DFT results

Crystal & Symmetry & Functional & Result \\
\hline
Sc$_8$SnS$_4$ & I4/m, no. 87 & DFT-r2SCAN & Sc-3d N(E$_F$) per eV per Sc atom 0.56; Sn-5s N(E$_F$) per eV per Sn atom 0.018; Sn-5p N(E$_F$) per eV per Sn atom 0.18; S-3p N(E$_F$) per eV per S atom 0.037 \\
U2RhIn8 & P4/mmm & DFT-r2SCAN & E$_{form}$ -0.38 eV per atom \\